Simulation summary

[LDA] tantalum carbide Ta6C in P-31m, No. 162: calculated band gap = 0.00 eV